Computed values

IrRhIn2 (P4/mmm) / r2SCAN meta-GGA / lattice parameter a 4.591 angstrom / cell length c 3.151 angstrom / density 13.12 g/cm³ / mean nearest-neighbor separation 2.784 angstrom
ZnO (I4cm), -3% biaxial strain in the (110) plane / r2SCAN meta-GGA / lattice parameter a 6.392 angstrom / cell length c 5.047 angstrom / density 5.250 g/cm³ / mean nearest-neighbor separation 1.888 angstrom / shortest O nearest-neighbour distance 1.871 angstrom / maximum first-shell bond length around oxygen 2.006 angstrom [experiment: unstrained ZnO (phase not stated): density 5.68 g/cm³ (single crystal, hexagonal, class 6mm)]